DFT results

Crystal  Functional  Result
C hop NH (O site) → Si⁴⁺ → O at SiO$_2$/Si(001) (model A, around site 25, Si-O-Si = 148° and 114°)  r²SCAN (CP2K, on a learned potential's structure)  energy change in the hop 1.74 eV; migration barrier 3.83 eV
oxygen on Rh(111), after 30 L of O2 at 300 K  PET-MAD (a learned potential)  adsorption energy of the last O atoms -2.03 eV; mean O adsorption energy -2.51 eV
a (10-14) grain boundary in Ru with its roomy atom taken out and S for its tight atom  PET-MAD (a learned potential)  segregation energy per defect -1.15 eV; boundary energy 1.52 J/m²; excess volume 1.03 Å
Ga-doped a-Ti$_{0.50}$Si$_{0.50}$/Si contact (sample 15, dopant on Si site 8 in the film, coordination 7 Ti + 2 Si)  r²SCAN (our DFT code, on VASP's structure)  segregation energy from the bulk -0.38 eV; shift of the electron barrier -0.0323 eV
O/Ru/Rh/Ru(0001) at +1% strain  the mean of r²SCAN and BEEF-vdW  O adsorption energy at 1/4 ML -2.93 eV; O adsorption energy from 1/4 to 1/2 ML -2.49 eV; O adsorption energy from 1/2 to 1 ML -1.84 eV; change in work function at 1/4 ML 0.23 eV; upright O vibration at 1/4 ML 465 cm⁻¹; energy of swapping the top two layers under oxygen 0.050 eV/atom
O migration along the O–Si⁴⁺–SiH$_2$ path (SiH$_2$ replacing O) at the Si(110)/SiO$_2$ interface (model D, around-type path 16, Si–O–Si angles 129° and 152°)  HSE06 (CP2K, on relaxed structures, test path: True)  energy change in the hop -5.30 eV; migration barrier 1.16 eV
Σ19(116) grain boundary in Cu, second form, with C in hole 3 and C for its roomy atom  PET-MAD (a learned potential)  segregation energy per defect -1.21 eV; boundary energy -0.159 J/m²; excess volume 0.588 Å
atomic oxygen on a -4% strained Mo(110) surface  PET-MAD (a learned potential)  O adsorption energy at 1/4 ML -4.92 eV; O adsorption energy from 1/4 to 1/2 ML -4.59 eV; O adsorption energy from 1/2 to 1 ML -3.96 eV; upright O vibration at 1/4 ML 502 cm⁻¹
Sn_i in the a-Ti$_{0.33}$Si$_{0.67}$ layer of a contact to Si (site 2, coordination 2 Ti + 6 Si, sample 3)  PET-MAD (a learned potential, unrelaxed)  segregation energy from the bulk 1.01 eV
In for Si in plane 3 (site 2, with 4 Si as neighbours) at a contact of amorphous Ti0.50Si0.50 on Si, sample 24  PET-MAD (a learned potential, unrelaxed)  segregation energy from the bulk -0.0508 eV
substitutional As on Si site 2 (1 Ti and 4 Si neighbors) in layer 2 of the a-Ti$_{0.50}$Si$_{0.50}$/Si interface (sample 26)  a tunnelling model on r²SCAN (our DFT code, unrelaxed)  log10 of the contact resistivity in Ω cm² -9.44
a Σ27(115) grain boundary in Cu, second form, with its tight atom taken out  PET-MAD (a learned potential)  segregation energy per defect -1.22 eV; boundary energy 0.772 J/m²; excess volume 0.182 Å
O/Nb(110)  RPA (GPAW)  O adsorption energy from 1/2 to 1 ML -3.99 eV
Si hopping along Si³⁺-O-Si⁴⁺ at a Si(001)/SiO2 interface, model A (across 28: Si-O-Si 167°)  PET-MAD (a learned potential)  energy change in the hop -0.125 eV; migration barrier 0.491 eV
Σ3(112) grain boundary in W with B in hole 1 and B in hole 3 and S for its roomy atom, in a 2-fold cell  PET-MAD (a learned potential)  segregation energy per defect -1.71 eV; excess volume 0.913 Å
pathway for BF insertion into the H$_3$Si-GeH$_3$ bond  CCSD(T) at the basis limit  insertion barrier 108.35 kJ/mol; reaction energy -133.38 kJ/mol; singlet-triplet gap of the attacker 352.78 kJ/mol
B_Si at the a-Ti$_{0.50}$Si$_{0.50}$/Si contact (plane 4, site 1, 4 Si neighbours, sample 23)  DFT-r2SCAN  volume added by the dopant -11.2 Å³; energy left once the dopant is taken out 0.00032 eV; volume change left once the dopant is taken out, in size 0.061 Å³
O/Pb(111)  PET-MAD (a learned potential)  O adsorption energy at 1/4 ML -2.39 eV; O adsorption energy from 1/4 to 1/2 ML -2.47 eV; O adsorption energy from 1/2 to 1 ML -2.74 eV; upright O vibration at 1/4 ML 281 cm⁻¹
atomic oxygen on a -3% strained Ir(111) surface  r²SCAN (VASP)  O adsorption energy at 1/4 ML -1.53 eV; O adsorption energy from 1/4 to 1/2 ML -1.13 eV; O adsorption energy from 1/2 to 1 ML 0.116 eV; change in work function at 1/4 ML 0.46 eV
AlCl + H$_3$Ge–Cl insertion reaction  ωB97M-V (PySCF, def2-TZVPD, basis: jun-cc-pV(T+d)Z)  binding energy of the complex 18.40 kJ/mol; reaction energy -165.42 kJ/mol
H$_2$(HO)Si–OSiF$_3$  OrbMol (a learned potential, on PBE0 structures)  Si-O bond energy 6.210 eV; reaction energy with an F atom -0.387 eV
adsorbed oxygen on a single-layer Al skin on Ru(0001) (slab strained by -0.5%)  PET-MAD (a learned potential)  O adsorption energy at 1/4 ML -5.13 eV; O adsorption energy from 1/4 to 1/2 ML -5.14 eV; O adsorption energy from 1/2 to 1 ML -5.77 eV; upright O vibration at 1/4 ML 437 cm⁻¹
boron in place of silicon on the film side of the interface between amorphous Ti$_{0.50}$(Si,Ge)0.50 and the underlying Si$_{0.5}$Ge$_{0.5}$ (site 9, surrounded by 5 Ti and 1 Si, sample 12)  PET-MAD (a learned potential, unrelaxed)  segregation energy from the bulk 0.156 eV
Σ17(410) W GB (variant 2) with B_i in both voids 1 and 2  PET-MAD (a learned potential)  segregation energy per defect -3.95 eV; excess volume 0.367 Å
substitutional Se on Si site 2 (1 Ti and 4 Si neighbors) in layer 2 of the a-Ti$_{0.50}$Si$_{0.50}$/Si interface (sample 3)  HSE06 + SOC  segregation energy from the bulk -0.744 eV; shift of the electron barrier -0.00879 eV
a Σ27(115) grain boundary in Cu with S in hole 1  PET-MAD (a learned potential)  segregation energy per defect -0.161 eV; boundary energy 0.622 J/m²; excess volume 1.12 Å
pathway for B(OH) insertion into the H$_3$Si-GeH$_3$ bond  OrbMol (a learned potential, on PBE0 structures)  reaction energy -164.84 kJ/mol; singlet-triplet gap of the attacker 276.15 kJ/mol
Ga substituting for Si in atomic plane 1 of the interface between amorphous Ti$_{0.50}$(Si,Ge)0.50 and Si$_{0.5}$Ge$_{0.5}$ (site 1, coordinated by 2 Ge and 2 Si, sample 7)  PET-MAD (a learned potential, unrelaxed)  segregation energy from the bulk -0.0268 eV
Σ11(113) Cu GB with O inserted interstitially at position 1  PET-MAD (a learned potential)  segregation energy per defect -0.484 eV; boundary energy -0.389 J/m²; excess volume 0.656 Å
Σ9(221) grain boundary in Cu with C in hole 1 and C in hole 3 and O for its roomy atom, in a 2-fold cell  PET-MAD (a learned potential)  segregation energy per defect -0.679 eV; boundary energy 0.0247 J/m²; excess volume 0.740 Å
P for Si in plane 4 (site 1, with 4 Si as neighbours) at a contact of amorphous Hf0.50Si0.50 on Si, sample 3  DFT-r2SCAN  volume added by the dopant 1.47 Å³; energy left once the dopant is taken out 0.00024 eV; volume change left once the dopant is taken out, in size 0.27 Å³
a Σ11(113) grain boundary in Rh with B in hole 1 and H in hole 2  PET-MAD (a learned potential, grain ang: 18, relaxed ang: 13)  segregation energy per defect -0.404 eV; boundary energy -0.653 J/m²; excess volume 0.681 Å